DFT results

1. Cu (space group Fm-3m), interstitial O paired with Ir substituting for Cu, 108 atoms in the defect-free supercell: r2SCAN (remark: not checked against measurements) binding energy of the lowest-energy configuration found (positive = attractive) -0.004 eV
2. Mo (space group Im-3m), Al_Mo–Ti_Mo defect pair, 108 atoms in the defect-free supercell: r2SCAN (remark: this method missed its lab check on indium's pairs in Cu and Ag) binding energy of the lowest-energy configuration found (positive = attractive) -0.019 eV
3. NiSi (space group Pnma), complex of substitutional Pt_Ni with off-centre N_Ni, MnP structure, supercell of 96 lattice sites, interatomic distance 3.27 Å, site-to-site distance 2.69 Å, 1 shared host neighbour(s), N bonded to 3 Si and 1 Ni: RPBE on rescaled r²SCAN geometries (remark: not checked against measurements; may include binding to the vacancy beside N) Eb (positive if bound) -0.071 eV